[HSE06] Mg4 Mo2 O9 (P-3c1): E_form = -2.4 eV/atom
[ensemble Monte Carlo (on r²SCAN's valleys corrected by HSE06)] As2 O6 Sr1 (P-31m): maximum electron drift velocity = 1.82 10⁷ cm/s, field strength at which the electron drift velocity rises to 90% of its maximum = 540 kV/cm, MC-simulated electron mobility μ_n along the applied field = 100 cm2/V·s, electron ⟨E⟩ at 300 kV/cm = 0.079 eV, electron v_avg from x = 0 to 50 nm under an applied field of 300 kV/cm = 1.276 10⁷ cm/s, electron v_d (300 kV/cm) = 1.30 10⁷ cm/s
[phonons at Γ and the response to a field (r²SCAN)] Ag2 Cd1 S4 Si1 (Pc), temperature: 600, bands: hse06, carriers: electrons, doping: 19: ε_static as supplied to AMSET = 8.7, polar phonon effective energy ħω_eff = 29 meV
[evGW0] Ge3 P4 (P-43m): computed bandgap = 0.9 eV
[r2SCAN] Cu2 Ga2 S3 Te1 (C2): E_form = -0.6 eV/atom
[HSE06] La3 O6 Sc1 (R-3): computed bandgap = 5.6 eV
[r²SCAN+U] Cr4 Mn5 O12 (P-1) (remark: the magnetic order is undecided): largest atomic magnetic moment = 3.99 μ_B, saturation magnetization = 0.20 T, E(lowest non-FM order) − E(FM) = -23 meV per magnetic atom
[r2SCAN] Au1 Ba1 O2 (C2/m): E_form = -1.6 eV/atom
[r2SCAN] Ba3 Bi5 O12 (Ia-3d): computed bandgap = 0.0 eV
[r2SCAN] B2 Er1 Ir1 Ru2 (Cmmm): shear elastic modulus = 129 GPa, elastic modulus = 331 GPa
[HSE06] As2 Ca1 O6 (P-31m): volume per atom = 11 A^3/atom
[r²SCAN+rVV10] S2 Tl3 (Pm): net magnetic moment μ = 0.0 μB/atom
[Kwant, on bands from HSE06 with spin-orbit coupling] rutile tin dioxide (P42/mnm): peak forward tunneling current density = -5.7 log₁₀ of A/cm², tunnelling resistance at zero bias = 3.97 log₁₀ of Ω cm², tunneling current density at 0.3 V reverse bias = -3 log₁₀ of A/cm²
[r2SCAN] half-Heusler MgCuBi: calculated density = 7.66 g cm⁻³, formation energy with respect to competing phases = 29 meV atom⁻¹, cohesive energy E_c = 2.78 eV/atom, electronic DOS g(E_F) = 0.15 per eV per atom
[r2SCAN] Hg1 Mg2 Te3 (312) surface (Imm2): γ_surf = 0.3 J/m^2
[r²SCAN+rVV10] HfZrS6 (Pm), (001) surface: γ_surf = 0.2 J/m^2
[r2SCAN] Ge1 Re2 V3 (P63/mmc): shear elastic modulus = 119 GPa, elastic modulus = 310 GPa
[r2SCAN] Pb2ZrTiO6 (PZT 50/50) (R3): calculated density = 7.98 g cm⁻³, formation energy with respect to competing phases = 31 meV atom⁻¹, cohesive energy E_c = 5.92 eV/atom
[r²SCAN, with independent particles] Ba1 Ga3 La1 O7 (Cmm2), gap: own: largest principal refractive index in the long-wavelength limit = 1.89, single-oscillator energy E_0 = 9.0 eV
[r2SCAN] CrB-type YGe: computed bandgap = 0.0 eV; vs experiment: band gap = 0 eV (metallic, no gap)
[r2SCAN] η-carbide-type W3Fe3N: computed bandgap = 0.0 eV
[r²SCAN+U] Co3(C2O4)(SeO3)2 (C2/m): volume per atom = 12 A^3/atom
[r²SCAN+rVV10] CuPS (Pnma), (011) surface: work function Φ = 5.3 eV
[r2SCAN] LaP2 (lanthanum diphosphide) (Cc): net magnetic moment μ = 0.0 μB/atom
[Boltzmann equation in r²SCAN, with Ag's mass set to 40] Ag1 Te1 Y2 (R-3m), temperature: 300, mass of: Ag, mass: 40.0: mean phonon Γ/ω at 300 K (r2SCAN BTE, atomic mass of one species altered) = 3.67 %, relative coherence contribution to the lattice thermal conductivity at 300 K (BTE, r2SCAN, one element's mass changed) = 6.21 %, relative weight of four-phonon processes in the scattering of heat-conducting phonons at 300 K after changing the mass of one atomic species (r2SCAN Boltzmann transport) = 6.3 %, κ-weighted median phonon MFP at 300 K with mass substitution on one element (Boltzmann transport, r2SCAN meta-GGA) = 8.8 nm
[r2SCAN] Os1 Sc2 Sn1 (P4/mmm): calculated density = 8.32 g cm⁻³, cohesive energy E_c = 5.44 eV/atom, electronic DOS g(E_F) = 0.24 per eV per atom
[r²SCAN+rVV10] ZrGe2O6 (P-31m): E_form = -2.5 eV/atom
[r2SCAN] Ga3 Ta5 (111) surface (I4/mcm): work function Φ = 4.4 eV
[r2SCAN] Ba4 Nb2 O9 (P-6): shear elastic modulus = 34 GPa, elastic modulus = 90 GPa
[r2SCAN] Be1 Te2 Zn1 (I-42d), temperature: 300: r2SCAN Boltzmann-transport lattice thermal conductivity κ_l along the best-conducting direction at 300 K = 16.05 W/(m·K), directionally averaged lattice thermal conductivity κ_l at 300 K for a monoisotopic composition (Peierls–Boltzmann equation, r2SCAN) = 16.69 W/(m·K), relative weight of four-phonon processes in the scattering of heat-conducting phonons at 300 K (r2SCAN Boltzmann transport) = 9.1 %, mean free path above which phonons carry half of the heat at 300 K (Boltzmann transport, r²SCAN) = 180.3 nm, a-axis lattice thermal conductivity at 300 K (r2SCAN, phonon BTE) = 16.05 W/(m·K), b-axis lattice thermal conductivity at 300 K from the Boltzmann transport equation with r2SCAN = 16.05 W/(m·K)
[PBE0] Ca2 O10 Si2 Ti1 Zr1 (P-1): E_form = -3.3 eV/atom
[r2SCAN] BiSc6Se5 (C2/m): bulk modulus B_0 = 82 GPa